Calculated properties

MoOI3* → MoOI2* + I* on Mo(110) precovered with 14.3 Si/nm², slab cell with a surface area of 1.12 nm² by harmonic transition-state theory on RPBE//rev-vdW-DF2 (remark: the surface itself rearranges) => log10 of the site-normalized backward rate constant in s⁻¹ at unit coverages, 300 °C 10.6